First-principles data

monoclinic CrPt4Ni3 (C2/m), Au_Ni defect (next to 4 Ni and 8 Pt), 1 in 12
functional: PBEsol
remark: doubtful: it relaxed to a cell whose proportions differ from the given one's by over 8%
density of states within about 0.4 eV of the Fermi level: 1.338 states/eV per atom
spin polarisation near the Fermi level: 4.63 %
net spin moment of the cell: 14.7 μB
largest spin moment on one atom: 2.166 μB

Co2Pd3Ni (Cm), Zn substituting for Ni, 1 in 6
functional: PBEsol
density of states within about 0.4 eV of the Fermi level: 1.160 states/eV per atom
spin polarisation near the Fermi level: -63.82 %
net spin moment of the cell: 30.51 μB
largest spin moment on one atom: 1.948 μB

Pt2Si (I4/mmm), Hf substituting for Pt, 1 in 16
functional: AM05
density of states within about 0.4 eV of the Fermi level: 0.387 states/eV per atom

CsCl-type cobalt monoaluminide
functional: HSE03
density of states within about 0.4 eV of the Fermi level: 0.289 states/eV per atom

TiSn2PtS8 (P2/m), neutral S vacancy (next to 1 Pt and 2 Sn), 24-atom cell
functional: r²SCAN
density of states within about 0.4 eV of the Fermi level: 0.183 states/eV per atom

Sc2Zr3N4 (P-3m1), Ti substituting for Sc, 1 in 8
functional: MS-PBEl
density of states within about 0.4 eV of the Fermi level: 0.371 states/eV per atom
spin polarisation near the Fermi level: -6.02 %
largest spin moment on one atom: 0.109 μB

monoclinic InGa3NAs3 (Pm), neutral V_As defect (next to 2 Ga and 2 In), 32-atom cell
functional: r2SCAN+rVV10
density of states within about 0.4 eV of the Fermi level: 0.125 states/eV per atom

tetragonal La5In3 (I4/mcm)
functional: r2SCAN+SOC
density of states within about 0.4 eV of the Fermi level: 1.013 states/eV per atom

C15 LaRh2
functional: r2SCAN+rVV10
remark: doubtful: the average over energy may be far from the value at the Fermi level itself, and can even change the other way
density of states within about 0.4 eV of the Fermi level: 0.657 states/eV per atom

trigonal MoN (molybdenum mononitride) (P31c)
functional: PBEsol
density of states within about 0.4 eV of the Fermi level: 0.408 states/eV per atom

rhombohedral Ta4Mo3 (R3m), Nb_Mo defect (next to 1 Mo and 7 Ta), 1 in 12
functional: PBEsol
density of states within about 0.4 eV of the Fermi level: 0.851 states/eV per atom

trigonal Pt2Ag (P3)
functional: HSE06
density of states within about 0.4 eV of the Fermi level: 0.551 states/eV per atom

hexagonal IrAl3 (P6_3/mmc), Co_Ir defect, 25% Co
functional: LAK
density of states within about 0.4 eV of the Fermi level: 0.198 states/eV per atom

rhombohedral Ni (nickel) (R-3m), neutral Ni_i defect, 27-atom cell
functional: HISS
remark: doubtful: the run may have ended in a false, metastable or unconverged electronic or spin state
density of states within about 0.4 eV of the Fermi level: 0.217 states/eV per atom
spin polarisation near the Fermi level: -17.78 %
net spin moment of the cell: 23.9 μB
largest spin moment on one atom: 1.062 μB

tetragonal MgInAl (I4mm), neutral Mg_Al defect, 27-atom cell
functional: r2SCAN+D3(BJ)
density of states within about 0.4 eV of the Fermi level: 0.413 states/eV per atom

PuIr2 (Fd-3m), Ta substituting for Pu, 1 in 8
functional: rVV10
density of states within about 0.4 eV of the Fermi level: 2.127 states/eV per atom
spin polarisation near the Fermi level: 65.44 %
net spin moment of the cell: 34.07 μB
largest spin moment on one atom: 4.883 μB

TiCoGe (Pnma), Ga substituting for Ge, 1 in 8
functional: r²SCAN
density of states within about 0.4 eV of the Fermi level: 0.689 states/eV per atom

trigonal TiNi3Zn2 (P-3m1), Co_Ni defect (next to 1 Ti and 7 Zn), 16.7% Co
functional: PBEsol
density of states within about 0.4 eV of the Fermi level: 0.718 states/eV per atom

trigonal Ti8Al2C3N3 (P3m1), Nb_Ti defect (site 4 of 8), 4.17% Nb
functional: TM
density of states within about 0.4 eV of the Fermi level: 0.399 states/eV per atom

L12 Fe3Pt (Pm-3m), Li_Fe defect, 1 in 24
functional: PBEsol
density of states within about 0.4 eV of the Fermi level: 1.204 states/eV per atom
spin polarisation near the Fermi level: -26.81 %
net spin moment of the cell: 61.93 μB
largest spin moment on one atom: 2.683 μB

rhombohedral YB (R-3m), neutral V_Y defect, 28-atom cell
functional: PBEsol
density of states within about 0.4 eV of the Fermi level: 0.682 states/eV per atom

rhombohedral Pt3Ni4 (R-3m), Ir_Pt defect (next to 3 Ni and 9 Pt), 8.33% Ir
functional: PBEsol
density of states within about 0.4 eV of the Fermi level: 1.491 states/eV per atom
spin polarisation near the Fermi level: -45.84 %
net spin moment of the cell: 12.69 μB
largest spin moment on one atom: 0.733 μB

HfTiAl4 (F-43m), Ga substituting for Al, 1 in 32
functional: HSE06
density of states within about 0.4 eV of the Fermi level: 0.250 states/eV per atom

TiNb8 (I4/mmm)
functional: GAM
density of states within about 0.4 eV of the Fermi level: 1.535 states/eV per atom